Simulation summary

- ScBiS3 (space group R3c): PBEsol computed lowest direct bandgap 1.546 eV
- ordered In₀.₂₅Ga₀.₅Al₀.₂₅As (space group R3m, No. 160), same cell size and shape as InGa₂AlP₄: HISS computed lowest direct bandgap 2.034 eV
- scandium zinc tin oxide Sc₂ZnSnO₆ (space group R3, No. 146), uniaxial strain ∥ [0001]: -2%: r²SCAN computed lowest direct bandgap 3.809 eV
- ordered Cs₂Se₀.₅S₂.₅ (space group Cm, No. 8), same cell size and shape as Fr₄SeS₅: DD-RSH-CAM computed lowest direct bandgap 3.542 eV
- GeO₃Sn (space group R3̄, No. 148): evGW@r²SCAN computed lowest direct bandgap 4.870 eV
- tin silicide SnSi₅ (space group I4̄m2, No. 119), uniaxial strain ∥ [001]: -1.5%: GW (G0W0@HSE06) computed lowest direct bandgap 0.928 eV
- ordered W₀.₂₅Mo₀.₇₅S₂ (space group P6̄m2, No. 187), +2.25% shear deformation between [11̄00] and [0001]: HISS computed lowest direct bandgap 1.931 eV
- AlB₂P₃ (space group P3m1, No. 156): r²SCAN+D3(BJ)-ATM computed lowest direct bandgap 1.755 eV
- calcium lutetium oxide CaLu₂O₄ (space group Fd3̄m, No. 227): HSE06 computed lowest direct bandgap 5.545 eV
- beryllium tin antimonide BeSnSb₂ (space group I4̄2d, No. 122): r²SCAN+rVV10 computed lowest direct bandgap 0.461 eV
- Sr2AlSbO6 (space group I4/m): LDA+U computed lowest direct bandgap 2.205 eV
- Ca₂GeSe₃ (space group P3̄m1, No. 164), same cell size and shape as Ca₂SnSe₃: DSH computed lowest direct bandgap 2.405 eV